DFT results

Compound & Symmetry & System & Theory & Remark & Result \\
\hline
TiNbRu2 & Fm-3m & - & DFT-r2SCAN & - & mean Fermi velocity ⟨vF⟩ 3.532 10⁵ m/s \\
delta-niobium mononitride & - & - & r2SCAN+SOC & - & mean Fermi velocity ⟨vF⟩ 8.913 10⁵ m/s \\
Ag2AlSn & P-6m2 & - & DFT-PBE & - & mean Fermi velocity ⟨vF⟩ 11.32 10⁵ m/s \\
Ge3C & P3m1 & -1.6% isotropic strain within the (0001) plane & DFT (LDA) & doubtful & mean Fermi velocity ⟨vF⟩ 4.891 10⁵ m/s \\
SnBiBr & P3m1 & - & r2SCAN+D3(BJ) & - & mean Fermi velocity ⟨vF⟩ 3.530 10⁵ m/s \\
PtNiS2 & Pmmm & - & DFT-PBEsol & doubtful & mean Fermi velocity ⟨vF⟩ 2.596 10⁵ m/s \\
InBSb2 & P-4m2 & +3% strain applied along the [001] axis & DFT-PBEsol & - & mean Fermi velocity ⟨vF⟩ 4.848 10⁵ m/s; strain energy 4.984 meV atom⁻¹; axial stress under uniaxial loading (tensile positive) 2.040 GPa \\
ZrN & P63/mmc & - & LAK & doubtful & mean Fermi velocity ⟨vF⟩ 5.100 10⁵ m/s \\
B1 hafnium mononitride & - & - & DFT-PBEsol & doubtful & mean Fermi velocity ⟨vF⟩ 11.06 10⁵ m/s \\
CuSiSb2 & P4/mmm & at 6 GPa & PW91+SOC & doubtful & mean Fermi velocity ⟨vF⟩ 9.718 10⁵ m/s \\
TlInNP & R3m & - & r2SCAN+SOC & doubtful & mean Fermi velocity ⟨vF⟩ 3.350 10⁵ m/s \\
NiAs-type chromium monotelluride & P63/mmc & - & DFT-r2SCAN & doubtful & mean Fermi velocity ⟨vF⟩ 4.056 10⁵ m/s \\
NbWMo & P3m1 & -3% equibiaxial strain in (0001), other strain components zero & DFT-PBEsol & - & mean Fermi velocity ⟨vF⟩ 8.196 10⁵ m/s; strain energy 59.52 meV atom⁻¹; direction-averaged in-plane stress σip (positive for tension) -20.70 GPa \\
L12 TiNi3 & Pm-3m & - & DFT-r2SCAN & - & mean Fermi velocity ⟨vF⟩ 2.986 10⁵ m/s; VRH shear modulus G 109.9 GPa; Young's modulus (Voigt–Reuss–Hill average) 281.9 GPa; elastic stiffness c11 323.9 GPa; elastic stiffness c12 162.3 GPa; elastic stiffness c44 135.0 GPa \\
TiTaAl2 & P4/mmm & - & BLYP & doubtful & mean Fermi velocity ⟨vF⟩ 3.817 10⁵ m/s \\
CoAl3 & Pm-3m & - & DFT-PBEsol & doubtful & mean Fermi velocity ⟨vF⟩ 5.510 10⁵ m/s \\